Simulation summary

We ran HSE06 on CaMgMo$_2$O$_8$ (space group #89) (remark: doubtful: the cell and its end members may not have kept one structure) and found that its formation energy referenced to the P4/nbm phases of CaMoO$_4$ and MgMoO$_4$ is 22.60 meV/atom.